DFT results

We ran mBEEF on the W-Co compound WCo (space group Pmma) and found that its atomic volume is 12.5 Å3/atom.
We ran LAK on AlGa3N3P (space group P3m1) and found that its heat of formation is -0.55 eV atom⁻¹.